First-principles data

At the HSE06 on r2SCAN geometries level, an In atom (bonded to 6 O at 2.09 to 2.42 Å) in underdense amorphous InGaZnO4 of density 4.75 g/cm³ (quenched, defect-free, sample ID 2) (remark: such values missed their lab check, which had only other elements; a learned potential made the glass) shows a ¹¹⁵In quadrupole coupling C_Q (eQV_zz/h) of -298 MHz.